HISS run on monoclinic HfO2 (P21/c, monoclinic), complex of Hf-site La and a vacancy on the O sublattice, O site type: 3 × Hf at mean 2.08 Å, spin polarization 1 μB at q = +2 and 0 μB at q = +1 (remark: the host also self-traps holes; such barriers missed their lab check, and real ones can be far lower) finished: classical hole capture barrier at charge +1 from the configuration coordinate diagram = 0.11 eV
B2GP-PLYP-D3(BJ)//ωB97X-D3(BJ) run on gas-phase dissociative electron attachment e⁻ + InH3(SMe2) → InH2(SMe2) + H⁻ (remark: not checked against measurements) finished: thermodynamic threshold energy at 0 K = 2.54 eV
r²SCAN+rVV10 run on In2O3(111) (bixbyite, Ia-3, fluorinated surface, 3.4 F/nm²), reaction In* + 3 F* + 3 SiBr4(g) → In vacancy + InBr3(g) + 3 SiFBr3(g) at a top In atom (originally bonded to 3 O and 3 F), surface unit cell of 1.78 nm² (remark: this method missed its lab check on which materials etch) finished: net reaction energy per atom removed = 2.50 eV
ωB97M-V/SMD//B3LYP-D4 with no outer waters run on [La(NH2OH)(H2O)7]³⁺ in aqueous solution, dodecahedral, singlet, ligand bound by 1 O on N, protonated at amine N; ligand, in any protonation state: hydroxylamine finished: IAO partial charge of La = 1.76 e, total IAO charge on coordinated NH2OH = 0.22 e, mean IAO charge of the aqua ligands = 0.14 e, partial charge on the most positive H atom from intrinsic atomic orbital analysis = 0.430 e
HSE06 run on w-AlN:In with In at 8.33% of cation sites, filling adjacent (0001) cation layers successively, monodomain state, Al44In4N48 cell at its equilibrium lattice parameters (remark: not checked against measurements) finished: 33 component of the piezoelectric stress tensor e = 1.43 C/m2, 31 component of the piezoelectric stress tensor e = -0.59 C/m2, 15 component of the piezoelectric stress tensor e = -0.35 C/m2, thin-film piezoelectric stress constant e31,f (clamped) = -1.00 C/m2
r²SCAN + spin-orbit coupling run on Mg2Cu (Fddd), with a the shortest axis and c the longest (remark: not checked against measurements) finished: ballistic-limit conductance per cross-sectional area, current crossing the (111) plane = 0.561 ×10¹⁵ S/m², average Sharvin conductance per unit area over all plane orientations = 0.532 ×10¹⁵ S/m²
r²SCAN on HSE06 geometries run on Si, substitutional Cd, charge -1, spin 1/2, about Cs symmetry, nucleus: Cd with 4 Si at 2.48 to 2.61 Å, part of the defect, 2.61 Å from the atom with the most spin (remark: sensitive to the k-mesh; the isotropic part lacks core polarization) finished: isotropic part of the hyperfine interaction with cadmium-111 = 123 MHz, axial part (A∥ − a_iso)/2 of the cadmium-111 hyperfine interaction = -66 MHz
ωB97M-V//r²SCAN+rVV10 run on OH-terminated α-quartz SiO2(0001) (9.7 geminal silanols/nm²), etch step (*O)2SiF(OH) + H2O(g) → (*O)SiF(OH)2 + *OH (H2O breaking the Si-O back bond), surface unit cell of 1.44 nm² (remark: not checked against measurements) finished: pre-reaction adsorption energy, negative for a bound state = -0.51 eV, reaction energy relative to the separated reactants = -0.07 eV, best-site reaction energy, ΔEr, with the separated reactants as the zero of energy = -0.14 eV
r2SCAN run on amorphous In-Ga-Zn-O (In:Ga:Zn = 2:1:2), Zn atom (neighbours O at 1.94, 2.06 and 2.12 Å; H at 1.54 Å; nearest metal Zn at 2.95 Å; 1.54 Å from the defect) at interstitial H (charge -1; as H on metal; nearest metals Zn at 1.5 Å, Zn at 1.9 Å, Zn at 2.3 Å, In at 2.7 Å and Zn at 3.3 Å) (remark: not checked against measurements; a learned potential made the glass; usually not the lowest form at this charge; includes a lasting rearrangement of the glass; without the cell's charged background, about 0.2 eV higher per unit of positive charge; with the core hole its sign may differ) finished: Zn 1s XPS binding energy shift (initial-state approximation) referenced to the mean of all Zn sites in the defect-free film = 0.52 eV, initial-state ΔBE(Zn 1s) vs. the same atom without the defect = 0.01 eV
B2GP-PLYP-D3(BJ)//ωB97X-D3(BJ) run on gas-phase dissociative electron attachment e⁻ + ZrCl3(OSiMe3) → ZrCl3 + OSiMe3⁻ (remark: not checked against measurements) finished: thermodynamic threshold energy at 0 K = 3.01 eV
r²SCAN+rVV10 run on bare (110)-oriented tungsten surface, C atom (in C2H4O; bonded to O and C, and to 3 W of the surface) of reacted acetic acid (split into C2H4O (on W) and O (on W)), θ = 0.88 nm⁻² (remark: other products may be lower) finished: C-O bond distance = 1.50 Å, r(C-C) = 1.50 Å, shortest C–W_surf bond distance = 2.10 Å, max. C-W bond length (adsorbate-substrate) = 2.44 Å, height above the topmost non-hydrogen atom of the adsorbate-free surface = 1.6 Å
DD-PBE0 + transition-state theory with r²SCAN prefactors run on an O vacancy holding two H in amorphous InGaZnO4 (cooled at 270 K/ps), mean over sites (remark: a learned potential made the glass; not checked against measurements) finished: log₁₀ Γ (Γ in s⁻¹), minimum-barrier H hop between metal sites, charge 0, T = 100 °C = 0.4, log₁₀ Γ (Γ in s⁻¹), minimum-barrier H hop between metal sites, charge 0, T = 250 °C = 4.0, log₁₀ Γ (Γ in s⁻¹), minimum-barrier H hop between metal sites, charge 0, T = 400 °C = 5.9
r²SCAN+rVV10 run on shorted FeCAP made of (111)-oriented Pca21 Hf0.5Zr0.5O2 and Ru(0001) electrodes, ordered alloy, 6 cation layers thick, Ru (hcp) strained to the film's in-plane lattice, single up-polarized domain, abrupt interfaces, polarization zero at cubic fluorite, top interface enriched by 1/2 O per topmost cation (remark: not checked against measurements; includes any change in the interface's reconstruction) finished: O insertion energy at the stoichiometric interface (μO from O2 at 0 K, no correction applied) = -3.28 eV per O added
r²SCAN+rVV10//rev-vdW-DF2 run on OH adsorbed on Si-terminated t-MoSi2(112) (remark: the same calculation in rev-vdW-DF2 missed its lab check) finished: ΔEf [H2O(g)/H2(g) reference] = -1.47 eV
RPBE on rescaled r²SCAN geometries run on Au (Fm-3m), free-standing 0.24 nm thick (111) film, 1 atomic layer finished: N(EF) = 0.260 states/(eV atom)
DD-RSH-CAM run on rutile SnO2, Mo interstitial (remark: a lower state may be missing; less sure for a partly filled d or f shell; a charge may not be stable; the host's gap may be too wide; the guest may have taken a host atom's site; this method missed its lab check) finished: E(5+/4+) - E_VBM = 2.01 eV, E_CBM - E(5+/4+) = 2.13 eV, E(4+/3+) - E_VBM = 2.01 eV, E_CBM - E(4+/3+) = 2.13 eV